| formula | case | functional | remark | intrinsic-atomic-orbital (IAO) charge of C (ground state) [e] |
|---|---|---|---|---|
| nitrided SiO2 on the polar faces of 4H-SiC | C atom (bonded to 1 C at 1.67 Å and 4 Si at 1.78 to 1.89 Å; 1.7 Å from the defect's centre; 1.7 Å into the 4H-SiC from the interface at the Si face (0001) of 4H-SiC) at a C dangling bond (backed by three Si, a C adatom over a second-layer C) (charge +1; at the interface at the Si face (0001) of 4H-SiC) in a stack | HSE06 | one small model of the interface | -0.93 |